According to DFT-r2SCAN, nickel impurity at the CSL Σ5 (210)[001] symmetric tilt boundary in fcc copper (substituting for Cu 2.6 Å from the boundary plane, one solute atom per 0.86 nm²) (remark: this method missed its lab check) has a ΔE$_{seg}$ (bulk Cu substitutional reference, negative = exothermic segregation) of 0.05 eV.